MACE-MPA-0+D3(BJ) (machine-learned potential) gives the (001) face of YAl3O6 (C2/c) (10.2 Å thin film) a surface energy per unit area of 1.65 J/m2.
HSE06 predicts that the (110) face of Ti2GaGe3 (Amm2) (7.7 Å thin film) (remark: doubtful: it includes the strain energy of another functional's geometry) has a surface energy per unit area of 1.38 J/m2.